{"compound": "hydroxylated m-ZrO2(-111) at a bridging OH coverage of 4.5 nm⁻²", "system": "C atom (in C2H6NZr; bonded to 3 H and N; one of 2 alike) of the adsorbed product of the step O-H* + (O)2Zr(NMe2)2* → (O)3Zr(NMe2)* + HNMe2 (earlier: Zr(NMe2)4 binds at O-H and loses NMe2 as HNMe2, then the grafted group loses NMe2 as HNMe2 to another O-H), coverage 0.75 per nm²", "method": "HSE06 ΔSCF on r2SCAN+rVV10 geometries", "remark": "its lab check passed, but had no case like this; the product may have lower forms", "C 1s core ionization energy (relative to the vacuum level of the surface with no adsorbate, calibrated using one experimental peak) [eV]": 290.05}
{"compound": "pristine Pt(111)", "system": "C atom (bonded to 3 H and C) of intact adsorbed EtSH, coverage 0.94 per nm²", "method": "PBEsol ΔSCF on r2SCAN+rVV10 geometries", "remark": "its lab check passed, but had no case like this", "binding energy of the C 1s photoemission line (zero at the Fermi level, calibrated using one measured line) [eV]": 284.29}
{"compound": "α-cristobalite SiO2(101) with 4.9 Q³ silanols/nm²", "system": "C atom (in a molecule with no bond to the surface; bonded to 3 H and C; one of 6 alike) of intact adsorbed W(NtBu)2(NMe2)2, coverage 0.61 per nm²", "method": "PBEsol ΔSCF on r2SCAN+rVV10 geometries", "remark": "its lab check passed, but had no case like this", "C 1s core ionization energy (relative to the vacuum level of the surface with no adsorbate, calibrated using one experimental peak) [eV]": 290.13}
{"compound": "bare Rh(111)", "system": "C atom (bonded to 3 C, and to Rh of the surface) of intact adsorbed Pt(MeCp)Me3, coverage 1.01 per nm²", "method": "r2SCAN ΔSCF on r2SCAN+rVV10 geometries", "remark": "its lab check passed, but had no case like this; partly dissociated, with a bond stretched by over 18%", "binding energy of the C 1s photoemission line (zero at the Fermi level, calibrated using one measured line) [eV]": 283.58}
{"compound": "clean diamond C(100)(2×1), symmetric-dimer reconstruction", "system": "surface C atom (bonded to 3 C, and to N of the adsorbate; 0.1 Å above the adsorbate-free surface's top heavy atom) beside reacted Hf(NMe2)4 (split into C8H23HfN4 (on C) and H (on C)), coverage 0.99 per nm²", "method": "PBEsol ΔSCF on r2SCAN+rVV10 geometries", "remark": "its lab check passed, but had no case like this; other products may be lower", "C 1s core ionization energy (relative to the vacuum level of the surface with no adsorbate, calibrated using one experimental peak) [eV]": 291.21, "C 1s BE shift from the substrate signal [eV]": 0.15}
{"compound": "amorphous Al2O3 with a surface OH density of 7.2 nm⁻²", "system": "C atom (bonded to 3 H and C; one of 6 alike) of intact adsorbed Mo(NtBu)2(NMe2)2, coverage 0.45 per nm²", "method": "PBEsol ΔSCF on r2SCAN+rVV10 geometries", "remark": "its lab check passed, but had no case like this; one small patch, and a learned potential made the glass; the surface is metastable, as it has a lower form; at best metastable, as a reacted form is lower; a bond of the surface opens", "C 1s core ionization energy (relative to the vacuum level of the surface with no adsorbate, calibrated using one experimental peak) [eV]": 290.21}
{"compound": "Si0.5Ge0.5(100)-(2×1) slab whose dimer atoms each carry one Cl", "system": "C atom (in C2H4; bonded to 2 H and C, and to Si of the surface) of reacted C2H4 (inserted into a surface Ge-Si bond), coverage 0.82 per nm²", "method": "HSE06 ΔSCF on r2SCAN+rVV10 geometries", "remark": "one random arrangement of the alloy; other products may be lower", "C 1s core ionization energy (relative to the vacuum level of the surface with no adsorbate, calibrated using one experimental peak) [eV]": 289.72}
{"compound": "pristine Cu(111)", "system": "C atom (in C8H13Pt; bonded to H, 2 C and Pt; one of 4 alike) of the adsorbed product of the step Pt(MeCp)Me3 → Pt(MeCp)Me2* + Me*, coverage 1.14 per nm²", "method": "RPBE ΔSCF on r2SCAN+rVV10 geometries", "remark": "its lab check passed, but had no case like this; the product may have lower forms; the hole is probably overscreened in this small cell; a charge-transfer final state, so the main line may lie higher", "binding energy of the C 1s photoemission line (zero at the Fermi level, calibrated using one measured line) [eV]": 284.52}
{"compound": "bare GaN(10-10)", "system": "C atom (in C8H13Pt; bonded to H and 2 C; one of 2 alike) of reacted Pt(MeCp)Me3 (split into C8H13Pt (on Ga and N) and CH3 (on Ga)), coverage 1.01 per nm²", "method": "HSE06 ΔSCF on r2SCAN+rVV10 geometries", "remark": "its lab check passed, but had no case like this; other products may be lower", "C 1s core ionization energy (relative to the vacuum level of the surface with no adsorbate, calibrated using one experimental peak) [eV]": 289.87}
{"compound": "hydroxyl-covered m-HfO2(-111) with terminal OH at 2.3/nm², bridging OH at 2.3/nm² and H2O at 2.3/nm²", "system": "C atom (bonded to 2 H, C and S) of intact adsorbed EtSH, coverage 0.76 per nm²", "method": "r2SCAN ΔSCF on r2SCAN+rVV10 geometries", "remark": "its lab check passed, but had no case like this", "C 1s core ionization energy (relative to the vacuum level of the surface with no adsorbate, calibrated using one experimental peak) [eV]": 290.58}
{"compound": "pristine Ru(0001)", "system": "C atom (bonded to H, O and 2 C; C-O 1.42 Å, C-C 1.52 Å) of intact adsorbed Hf(OiPr)4, coverage 0.63 per nm²", "method": "RPBE ΔSCF on r2SCAN+rVV10 geometries", "remark": "its lab check passed, but had no case like this; a charge-transfer final state, so the main line may lie higher", "binding energy of the C 1s photoemission line (zero at the Fermi level, calibrated using one measured line) [eV]": 286.37}
{"compound": "bare (010) β-Ga2O3", "system": "C atom (in C4H10Ga; bonded to 2 H, C and Ga; C-C 1.53 Å, C-Ga 1.96 Å) of reacted GaEt3 (split into C4H10Ga (on O) and C2H5 (on Ga)), coverage 0.73 per nm²", "method": "r2SCAN ΔSCF on r2SCAN+rVV10 geometries", "remark": "its lab check passed, but had no case like this; the surface is metastable, as it has a lower form; other products may be lower", "C 1s core ionization energy (relative to the vacuum level of the surface with no adsorbate, calibrated using one experimental peak) [eV]": 289.60}